Calculated properties

| Crystal | Space group | Case | Method | Remark | Result |
|---|---|---|---|---|---|
| amorphous Ga-Zn-O with Ga:Zn = 1:1 | - | O atom (bonded to 3 Ga; 3.50 Å from the defect) at interstitial H (charge -1; as a hydroxyl; nearest metals Ga at 2.5 Å, Ga at 2.6 Å, Zn at 2.6 Å, Zn at 2.9 Å and Zn at 3.4 Å) | DFT-r2SCAN | not checked against measurements; a learned potential made the glass; metals trap two of the electrons; includes a lasting rearrangement of the glass; without the cell's charged background, about 0.2 eV higher per unit of positive charge; with the core hole its sign may differ | initial-state contribution to the O 1s binding energy shift from the average over O atoms in the defect-free film -0.10 eV; O 1s binding energy shift without final-state effects, relative to the same atom in the absence of the defect -0.24 eV |
| MgO | Fm-3m | Ga on Mg's site next to Sc on Mg's site, charge +1, spin 1/2, about C2v symmetry, nucleus: Sc with 6 O at 2.09 to 2.12 Å, part of the defect, 3.07 Å from the atom with the most spin | DFT-HSE06 | transition-metal guests' couplings missed their lab check; this charge is never the stable one | a_iso(⁴⁵Sc) 5.08 MHz; axial anisotropic part b of the scandium-45 hyperfine tensor (A∥ = a + 2b) 0.57 MHz |
| amorphous In-Ga oxide (In:Ga = 2:1) | - | O atom (bonded to 2 In and 1 Ga; 3.05 Å from the defect) at interstitial H (charge -1; as H on metal; nearest metals In at 1.9 Å, In at 1.9 Å, Ga at 2.3 Å, In at 3.2 Å and Ga at 3.3 Å) | DFT-r2SCAN | not checked against measurements; a learned potential made the glass; usually not the lowest form at this charge; without the cell's charged background, about 0.2 eV higher per unit of positive charge; with the core hole its sign may differ | initial-state contribution to the O 1s binding energy shift from the average over O atoms in the defect-free film -0.22 eV; O 1s binding energy shift without final-state effects, relative to the same atom in the absence of the defect -0.14 eV |
| BN | F-43m | Mg on B's site next to Si on B's site, charge +1, spin 1/2, about Cs symmetry, nucleus: B with 4 N at 1.55 to 1.57 Å, 2.7 Å from the atom with the most spin | PBEsol on HSE06 geometries | - | isotropic ¹¹B hyperfine coupling constant -2.64 MHz; dipolar hyperfine coupling T of ¹¹B (A∥ = a_iso + 2T) 0.44 MHz; boron-11 quadrupole coupling constant (QCC) -0.14 MHz; Voronoi spin population of the atom -0.001 electrons |
| amorphous In-Zn-O with In:Zn = 1:2 | - | O atom (bonded to 3 In and 1 Zn at 1.99 to 2.27 Å), non-defective cell, melt-quench realization 6 | HSE06 on r2SCAN geometries | such values missed their lab check; a learned potential made the glass | ¹⁷O QCC (C_Q) -2.05 MHz |
| an N vacancy with added O near the interface of SiO2 on Si3N4 | - | 0.7 Å into the amorphous Si3N4 from interface 1 | DFT-r2SCAN | one site in one model; a metastable level in HSE06; the glass itself may hold the carrier; the same calculation in HSE06 missed its lab check | +1/0 CTL referenced to the VBM of amorphous Si3N4 2.64 eV; 0/-1 CTL referenced to the VBM of amorphous Si3N4 2.56 eV |
| cobalt monosilicide | P213 | freestanding 0.62-nm-thick (110)-oriented thin film, 12 atomic layers, Si-terminated on both faces and cut 0.58 Å above the next Co/Si layer, ordered N adlayer of 3.7 atoms/nm² on the top face, 300 K, current along [001] | DFT-r2SCAN | not checked against measurements; magnetic here, unlike the bulk, perhaps spuriously; functionals differ widely on its moments; the adsorbed layer is unstable against desorbing as molecules | ballistic conductance per width G/W at -0.2 eV relative to the Fermi level 1.55 G₀/nm; ballistic conductance per width G/W at -0.1 eV relative to the Fermi level 1.64 G₀/nm; ballistic conductance per width G/W at +0.1 eV relative to the Fermi level 1.22 G₀/nm; ballistic conductance per width G/W at +0.2 eV relative to the Fermi level 1.76 G₀/nm |
| a-InGaZnO4 at a low density of 5.24 g/cm³ | - | In atom (neighbours O at 2.06, 2.08, 2.09, 2.17 and 2.28 Å; nearest metal Zn at 3.12 Å; 6.07 Å from the defect) at an O vacancy holding one H (charge 0; as H on metal; the missing O was bonded to 2 In and 1 Ga; nearest metals Ga at 1.9 Å, In at 2.3 Å, In at 2.4 Å, In at 2.9 Å and Ga at 3.2 Å) | HSE06 on r2SCAN geometries | not checked against measurements; a learned potential made the glass; this method's Ga and In couplings were 30 to 70% too small in two measured radicals; the isotropic part lacks core polarization; this form is never the stable one in HSE06 | a_iso(¹¹⁵In) 115 MHz; ¹¹⁵In hyperfine coupling tensor principal component (smallest in magnitude) 112 MHz; ¹¹⁵In hyperfine coupling tensor principal component (intermediate in magnitude) 113 MHz; ¹¹⁵In HFCC (largest-magnitude principal component) 119 MHz |
| outward migration of hydrogen at the Co/Si-terminated (110) surface of CoSi2 | - | weakest-bound H_ads of 8 per cell (9.9 atoms nm⁻²), starting 2.15–4.3 Å below the surface and ending in the first 2.15 Å below it, both at minimum-energy sites, coadsorbates staying on the surface | RPBE on rescaled rev-vdW-DF2 geometries | not checked against measurements | overall activation energy (no ZPE) 0.21 eV |
| silicon nitride | - | primary Si recoil, β-Si3N4 structure, 4-fold coordinated by N, 182-atom supercell at 0 K, PKA direction [-0.54 0.06 0.49 -1], 34° from the nearest bond direction, impact parameter 0.3 Å with the Si atom 3.0 Å ahead | r2SCAN molecular dynamics | not checked against measurements; from the kinematics of one head-on collision with a free atom | lowest Xe ion impact energy that can deliver the threshold recoil for any residual damage 160 eV; threshold electron energy for any lasting knock-on damage 705 keV |
| Al at the coincidence interface of Ir(111) with Al-terminated α-Al2O3(0001) | - | one impurity atom per 0.77 nm², near-coincidence match of 3:1 surface cells, in-plane rotation 30°, misfit accommodated by straining Al2O3 -1.1% and -1.1% | DFT-PBEsol | the same calculation in r2SCAN missed its lab check; an idealized interface, with no sites tried inside the Al2O3; the cell's two interfaces act on each other across the thin layer | change in Griffith work of interfacial separation per solute atom (Rice-Wang, negative if embrittling), solute on the iridium fracture surface 0.50 eV |
| wurtzite gallium(III) nitride | - | complex formed by calcium incorporated on the gallium sublattice and iron incorporated on the gallium sublattice, charge 0, spin 2, about Cs symmetry, nucleus: Ga with 4 N at 1.94 to 1.96 Å, 3.21 Å from the atom with the most spin, mean of 2 alike | DFT-HSE06 | the isotropic part lacks core polarization | ⁶⁹Ga principal hyperfine coupling constant (smallest in magnitude) 7.96 MHz; ⁶⁹Ga A-tensor eigenvalue of intermediate magnitude 8.87 MHz; gallium-69 hyperfine parameter along the principal axis of strongest coupling 12.8 MHz |